We ran HSE06 on r²SCAN+rVV10 geometries on wurtzite ZnO with 25% Mn on the cation sublattice (stress-free, one Zn<sub>36</sub>Mn<sub>12</sub>O<sub>48</sub> SQS, homogeneous ferroelectric reversal along the path through the layered-hexagonal nonpolar reference) (remark: not checked against measurements; an electronic state is unsure; a structure has almost no gap, so the k-mesh may be too coarse) and found that its ΔE<sub>sw</sub> (switching barrier) is 101.9 meV per formula unit.
We ran r²SCAN+rVV10 on o-Hf<sub>0.5</sub>Zr<sub>0.5</sub>O<sub>2</sub> (Pca2₁, polar) with 3.12% of O sites vacant and uncompensated ((111) epitaxial film, biaxial strain of 0%, alloy modelled by one Hf<sub>16</sub>Zr<sub>16</sub>O<sub>62</sub> SQS, spatially uniform switching where the spacer layers turn polar and the polar layers turn into spacers) (remark: not checked against measurements) and found that its ΔE<sub>sw</sub> (switching barrier) is 65.1 meV per formula unit, its relative energy of the reversed state (initial state = 0, dopants not redistributed) is 15.8 meV per formula unit, its P<sub>sp</sub> (half the switching charge along c) is 54.9 μC/cm² and its OOP spontaneous polarization is 32.1 μC/cm².
When Pca2₁ ZrO<sub>2</sub> with Y on 6.25% and Nb on 6.25% of the cation sites ((001)-oriented film at +2% epitaxial strain, biaxial, one Zr<sub>28</sub>Y<sub>2</sub>Nb<sub>2</sub>O<sub>64</sub> special quasirandom structure, uniform switching through the t-phase) is calculated with r²SCAN+rVV10 (remark: not checked against measurements; the path passes a structure below both polar states; the band's highest image may be no saddle; the tetragonal structure is no minimum here, so the path may pass by others), the ΔE<sub>sw</sub> (switching barrier) is 23.4 meV per formula unit.
We ran r²SCAN+rVV10 on Pca2₁ ZrO<sub>2</sub> with Ge on 6.25% and Sn on 6.25% of the cation sites (stress-free, single Zr<sub>28</sub>Ge<sub>2</sub>Sn<sub>2</sub>O<sub>64</sub> special quasirandom structure, collective polarization reversal through the nonpolar tetragonal intermediate) (remark: not checked against measurements; the path passes a structure below both polar states) and found that its ΔE<sub>sw</sub> (switching barrier) is 17.9 meV per formula unit.
When wurtzite AlN with Zn on 16.7% of the cation sites and Ti on 16.7% of the cation sites ((0001) film at -3% biaxial strain, one quasi-random Al32Zn8Ti8N48 cell, lowest unconstrained path found for polarization reversal in 48 formula units) is calculated with r²SCAN (remark: not checked against measurements), the ΔE<sub>sw</sub> (switching barrier) is 85.1 meV per formula unit.
When HfO<sub>2</sub>:Ce (Pca2₁, Ce on 12.5% of cation sites) ((111) film with ε<sub>xx</sub> = ε<sub>yy</sub> = +2% in the film plane, one Hf<sub>28</sub>Ce<sub>4</sub>O<sub>64</sub> SQS supercell, homogeneous reversal via space group Pbcm, O atoms traversing the cation planes) is calculated with HSE06 on r²SCAN+rVV10 geometries (remark: not checked against measurements), the ΔE<sub>sw</sub> (switching barrier) is 201.1 meV per formula unit.
When HfO<sub>2</sub>:Sn (Pca2₁, Sn on 6.25% of cation sites) ((111) epitaxial film, biaxial strain of +2%, alloy modelled by one Hf<sub>30</sub>Sn<sub>2</sub>O<sub>64</sub> SQS, spatially uniform switching where the spacer layers turn polar and the polar layers turn into spacers) is calculated with LDA (remark: not checked against measurements), the ΔE<sub>sw</sub> (switching barrier) is 80.3 meV per formula unit, the relative energy of the reversed state (initial state = 0, dopants not redistributed) is 0.0 meV per formula unit and the P<sub>sp</sub> (half the switching charge along c) is 49.7 μC/cm².
We ran r²SCAN+rVV10 on Ca-substituted polar orthorhombic HfO<sub>2</sub> with Ca on 6.25% of cation sites and 3.12% of the O sites vacant to compensate it ((001) film with ε<sub>xx</sub> = ε<sub>yy</sub> = -2% in the film plane, one Hf<sub>30</sub>Ca<sub>2</sub>O<sub>62</sub> SQS supercell, homogeneous reversal via space group Pbcm, O atoms traversing the cation planes) (remark: not checked against measurements) and found that its ΔE<sub>sw</sub> (switching barrier) is 133.6 meV per formula unit, its relative energy of the reversed state (initial state = 0, dopants not redistributed) is 0.0 meV per formula unit and its P<sub>sp</sub> (half the switching charge along c) is 64.1 μC/cm².
When polar orthorhombic (Pca21) Hf0.5Zr0.5O2 with Zn on 3.12% of the cation sites and compensating vacancies on 1.56% of the O sites ((111) film at 0% biaxial strain, one quasi-random Zr16Hf15ZnO63 cell, uniform polarization reversal with the polar and spacer layers swapping roles) is calculated with LDA (remark: not checked against measurements), the ΔE<sub>sw</sub> (switching barrier) is 52.6 meV per formula unit, the relative energy of the reversed state (initial state = 0, dopants not redistributed) is 20.0 meV per formula unit and the P<sub>sp</sub> (half the switching charge along c) is 52.8 μC/cm².
When wurtzite AlN co-doped with In (4.17% of cation sites) and Lu (4.17% of cation sites) (stress-free, one Al<sub>44</sub>In<sub>2</sub>Lu<sub>2</sub>N<sub>48</sub> SQS, homogeneous ferroelectric reversal along the path through the layered-hexagonal nonpolar reference) is calculated with r²SCAN (remark: not checked against measurements), the ΔE<sub>sw</sub> (switching barrier) is 243.8 meV per formula unit, the relative energy of the reversed state (initial state = 0, dopants not redistributed) is 2.1 meV per formula unit and the P<sub>sp</sub> (half the switching charge along c) is 130.2 μC/cm².
When wurtzite Al<sub>0.75</sub>Sc<sub>0.25</sub>N co-doped with Mg (8.33% of cation sites) and Hf (8.33% of cation sites) (σ = 0, Al<sub>28</sub>Sc<sub>12</sub>Hf<sub>4</sub>Mg<sub>4</sub>N<sub>48</sub> SQS (one configuration), lowest path found for P reversal of 48 f.u., no constraint on the path) is calculated with PBEsol (remark: not checked against measurements), the ΔE<sub>sw</sub> (switching barrier) is 16.6 meV per formula unit.
When polar orthorhombic (Pca21) Hf0.5Zr0.5O2 with N on 3.12% of the anion sites and compensating vacancies on 1.56% of the O sites ((111) film at -2% biaxial strain, one quasi-random Hf16Zr16O61N2 cell, uniform polarization reversal through the tetragonal structure) is calculated with r²SCAN (remark: not checked against measurements; the tetragonal structure is distorted), the ΔE<sub>sw</sub> (switching barrier) is 44.3 meV per formula unit, the relative energy of the reversed state (initial state = 0, dopants not redistributed) is 25.7 meV per formula unit and the P<sub>sp</sub> (half the switching charge along c) is 50.5 μC/cm².
We ran PBEsol on the polar Pca2₁ phase of HfO<sub>2</sub> doped with N on 3.12% of anion sites and compensated by vacancies on 1.56% of O sites (film normal (111), -2% biaxial strain, Hf<sub>32</sub>O<sub>61</sub>N<sub>2</sub> supercell, collective polarization reversal by polar-spacer layer role swap) (remark: not checked against measurements) and found that its ΔE<sub>sw</sub> (switching barrier) is 71.9 meV per formula unit, its relative energy of the reversed state (initial state = 0, dopants not redistributed) is 40.2 meV per formula unit and its P<sub>sp</sub> (half the switching charge along c) is 55.6 μC/cm².
When Pca2₁ HfO<sub>2</sub> with Ca on 6.25% and W on 6.25% of the cation sites (stress-free, single Hf<sub>28</sub>Ca<sub>2</sub>W<sub>2</sub>O<sub>64</sub> special quasirandom structure, collective polarization reversal through the nonpolar tetragonal intermediate) is calculated with r²SCAN+rVV10 (remark: not checked against measurements), the ΔE<sub>sw</sub> (switching barrier) is 48.8 meV per formula unit, the relative energy of the reversed state (initial state = 0, dopants not redistributed) is -9.0 meV per formula unit and the P<sub>sp</sub> (half the switching charge along c) is 53.3 μC/cm².
When Pca2₁ Hf<sub>0.5</sub>Zr<sub>0.5</sub>O<sub>2</sub> with Si on 3.12% and Ce on 3.12% of the cation sites (stress-free, one Hf<sub>15</sub>Zr<sub>15</sub>SiCeO<sub>64</sub> SQS, homogeneous ferroelectric reversal, oxygen shifting across the cation planes via the Pbcm phase) is calculated with r²SCAN (remark: not checked against measurements), the ΔE<sub>sw</sub> (switching barrier) is 171.5 meV per formula unit, the relative energy of the reversed state (initial state = 0, dopants not redistributed) is 3.7 meV per formula unit and the P<sub>sp</sub> (half the switching charge along c) is 73.9 μC/cm².
We ran HSE06 on r²SCAN+rVV10 geometries on polar orthorhombic (Pca21) HfO<sub>2</sub> with N on 1.56% of the anion sites and H on 1.56% of the anion sites (mechanically free Hf<sub>32</sub>O<sub>62</sub>NH cell, single-domain switching by way of Pbcm, oxygen traversing the cation layers) (remark: not checked against measurements) and found that its ΔE<sub>sw</sub> (switching barrier) is 189.7 meV per formula unit.
We ran r²SCAN+rVV10 on Ca-substituted polar orthorhombic ZrO<sub>2</sub> with Ca on 6.25% of cation sites and 3.12% of the O sites vacant to compensate it ((111)-oriented film at 0% biaxial strain, single Zr<sub>30</sub>Ca<sub>2</sub>O<sub>62</sub> special quasirandom structure, lowest unconstrained polarization-switching path found for 32 formula units) (remark: not checked against measurements; the polar phase is strongly distorted) and found that its ΔE<sub>sw</sub> (switching barrier) is 57.8 meV per formula unit.
We ran PBEsol on Ti,C-codoped wurtzite AlN with 8.33% of the cation sites occupied by Ti and 8.33% of the anion sites by C (σ = 0, Al<sub>44</sub>Ti<sub>4</sub>C<sub>4</sub>N<sub>44</sub> SQS (one configuration), lowest path found for P reversal of 48 f.u., no constraint on the path) (remark: not checked against measurements) and found that its ΔE<sub>sw</sub> (switching barrier) is 81.6 meV per formula unit.
When cation–anion codoped Pca2₁ ZrO<sub>2</sub> (Y on 3.12% of cation sites, H on 1.56% of anion sites) (stress-free, one Zr<sub>31</sub>YO<sub>63</sub>H SQS, homogeneous ferroelectric reversal, oxygen shifting across the cation planes via the Pbcm phase) is calculated with LDA (remark: not checked against measurements), the ΔE<sub>sw</sub> (switching barrier) is 129.4 meV per formula unit, the relative energy of the reversed state (initial state = 0, dopants not redistributed) is -0.1 meV per formula unit and the P<sub>sp</sub> (half the switching charge along c) is 65.8 μC/cm².
We ran PBEsol on Be-substituted polar orthorhombic ZrO<sub>2</sub> with Be on 3.12% of cation sites and 1.56% of the O sites vacant to compensate it ((111) film with ε<sub>xx</sub> = ε<sub>yy</sub> = 0% in the film plane, one Zr<sub>31</sub>BeO<sub>63</sub> SQS supercell, homogeneous reversal via space group Pbcm, O atoms traversing the cation planes) (remark: not checked against measurements) and found that its ΔE<sub>sw</sub> (switching barrier) is 143.2 meV per formula unit, its relative energy of the reversed state (initial state = 0, dopants not redistributed) is 11.3 meV per formula unit and its P<sub>sp</sub> (half the switching charge along c) is 70.5 μC/cm².
We ran PBEsol on wurtzite ZnS with 41.7% Cd on the cation sublattice (stress-free, one Zn<sub>28</sub>Cd<sub>20</sub>S<sub>48</sub> SQS, homogeneous ferroelectric reversal along the path through the layered-hexagonal nonpolar reference) (remark: not checked against measurements) and found that its ΔE<sub>sw</sub> (switching barrier) is 272.9 meV per formula unit, its relative energy of the reversed state (initial state = 0, dopants not redistributed) is -0.2 meV per formula unit and its P<sub>sp</sub> (half the switching charge along c) is 59.7 μC/cm².
When wurtzite GaN co-doped with Zn (8.33% of cation sites) and Ti (8.33% of cation sites) ((0001)-oriented film at +2% biaxial strain, single Ga<sub>40</sub>Zn<sub>4</sub>Ti<sub>4</sub>N<sub>48</sub> special quasirandom structure, lowest unconstrained polarization-switching path found for 48 formula units) is calculated with r²SCAN+rVV10 (remark: not checked against measurements), the ΔE<sub>sw</sub> (switching barrier) is 95.1 meV per formula unit.
When Lu-substituted polar orthorhombic HfO<sub>2</sub> with Lu on 6.25% of cation sites and 1.56% of the O sites vacant to compensate it ((001)-oriented film at 0% epitaxial strain, biaxial, one Hf<sub>30</sub>Lu<sub>2</sub>O<sub>63</sub> special quasirandom structure, uniform switching through the t-phase) is calculated with HSE06 on r²SCAN+rVV10 geometries (remark: not checked against measurements), the ΔE<sub>sw</sub> (switching barrier) is 66.3 meV per formula unit.
We ran r²SCAN on polar orthorhombic (Pca21) Hf0.5Zr0.5O2 with Ba on 3.12% of the cation sites and compensating vacancies on 1.56% of the O sites ((001) film at -3% biaxial strain, one quasi-random Zr16Hf15BaO63 cell, uniform polarization reversal with oxygen crossing the cation planes, through Pbcm) (remark: not checked against measurements) and found that its ΔE<sub>sw</sub> (switching barrier) is 113.1 meV per formula unit, its relative energy of the reversed state (initial state = 0, dopants not redistributed) is 0.6 meV per formula unit and its P<sub>sp</sub> (half the switching charge along c) is 62.3 μC/cm².